Formula, Space group, Case, Method, Remark, Result
Ga2AlSb3, I-4m2, -, revPBE, -, cell volume per atom 31 Å³/atom
L12 FeNi3, #221, under biaxial strain of -2% in the (001) plane, CHGNet 0.3.0 (machine-learned potential), -, energy relative to the unstrained structure 3.244 meV per atom; mean in-plane stress (negative in compression) -2.531 GPa
Cs2NiO2, I4/mmm, -, r2SCAN, -, net spin moment 0.4 μB/atom
trigonal Sc2InGaS6, #164, -, AM05, -, hole effective mass mh* harmonically averaged over directions 0.182 m₀
cubic perovskite SrNbO3, Pm-3m, "+2% uniaxial strain along [001], other dimensions held", PBEsol, -, average nearest-neighbour interatomic distance 2.181 Å; minimum first-shell distance around Nb 2.006 Å; longest Nb bond length in the first coordination shell 2.047 Å
orthorhombic Ti2SiGe, #47, -, PBEsol, -, cell volume per atom 15 Å³/atom
tetragonal Ti2TaNbRu4, #123, under biaxial strain of +0.8% in the (001) plane, PBEsol, doubtful, energy relative to the unstrained structure 1.607 meV per atom
trigonal In2GaAs3, #156, -, PET-OMAD-S (machine-learned potential), -, cell volume per atom 26 Å³/atom